Simulation summary

Q: What does transition-state theory on rev-vdW-DF2//r2SCAN+rVV10 (no better than guessing on published processes) give for the initial uptake of bis(cyclopentadienyl)ruthenium after the inhibitor bis(dimethylamino)dimethylsilane (100 Pa; a full layer wherever it stays) on TiN(100) (bare) versus OH-terminated a-SiO2 at 4.1 per nm² (under 10 Pa of precursor) (remark: this method missed its lab check on sticking probabilities; first steps on ideal surfaces, not a film's selectivity; one patch of a glass that a learned potential made; the limits are for a further step that takes 1 s or no time; the slab has a lower form; this approach missed its lab check on selectivity; uptake on SiO2 may be too high; uptake on TiN(100) is rough)?
A: The log₁₀ of uptake rate on TiN(100) over SiO2 (lower limit, 150 °C) is 13.9, the log₁₀ of uptake rate on TiN(100) over SiO2 (lower limit, 250 °C) is 11.1, the upper limit of lg(R_TiN(100)/R_SiO2) at T = 150 °C is 18.9 and the upper limit of lg(R_TiN(100)/R_SiO2) at T = 250 °C is 15.2.